Within transition-state theory on HSE06-D3(BJ)//r2SCAN+rVV10, the reaction Mo(cht)(CO)3 → Mo(cht)(CO)2* + CO (Mo(cht)(CO)3 = tricarbonyl(cycloheptatriene)molybdenum) at a full inhibitor layer of trimethoxy(propyl)silane (bound by Si(nPr)(OMe)3 + H* → SiC5H13O2* + CH4O; 2.8 per nm²), less one molecule per cell, on a-SiO2 (4.1 OH/nm²) (supercell area 1.45 nm², p_gas = 10 Pa) (remark: not checked against measurements; one patch of a glass that a learned potential made; the slab has a lower form; with estimated vibrations) is found to have a Arrhenius activation energy of desorption of the gaseous product (250 °C) of 0.22 eV and a log10 of the rate constant of desorption of the gaseous product in s⁻¹ (250 °C) of 11.5.
The reaction O-H* + HfCp2Me2 → O-Hf(C5H5)2Me* + CH4 (HfCp2Me2 = bis(cyclopentadienyl)dimethylhafnium) on β-Si3N4(0001) with 6.0 × 10¹⁴ cm⁻² OH and 6.0 × 10¹⁴ cm⁻² NH (supercell area 1.50 nm², p_gas = 10 Pa) was studied in transition-state theory on r2SCAN+rVV10 (remark: not checked against measurements; the slab has a lower form), where its Arrhenius activation energy of desorption of the gaseous product (250 °C) equals 0.09 eV, its log10 of the prefactor of desorption of the gaseous product in s⁻¹ (250 °C) equals 13.2 and its log10 of the rate constant of desorption of the gaseous product in s⁻¹ (250 °C) equals 12.4.
The reaction O-H* + Zr(NMe2)4 → O-Zr(NMe2)3* + HNMe2 (Zr(NMe2)4 = tetrakis(dimethylamido)zirconium) on a-HfO2 (6.7 OH/nm²) (supercell area 1.19 nm², p_gas = 10 Pa) was studied in transition-state theory on r2SCAN+rVV10 (remark: not checked against measurements; an upper limit; one patch of a glass that a learned potential made; with estimated vibrations), where its Arrhenius activation energy of desorption of the gaseous product (250 °C) equals 0.92 eV, its log10 of the prefactor of desorption of the gaseous product in s⁻¹ (250 °C) equals 19.2 and its log10 of the rate constant of desorption of the gaseous product in s⁻¹ (250 °C) equals 10.4.